First-principles data

bare noncrystalline HfO2, inhibitor layer of aniline (bound by aniline → C6H6N* + H*), 1.19 nm² cell by rev-vdW-DF2//r2SCAN+rVV10 (remark: r2SCAN+rVV10 missed its lab check on layers' densities and losses; one patch of a glass that a learned potential made) → reaction energy per added molecule (from 0 to 0.8 per nm²) -1.72 eV, reaction energy per added molecule (from 0.8 to 1.7 per nm²) -1.80 eV, reaction energy per added molecule (from 1.7 to 2.5 per nm²) -0.79 eV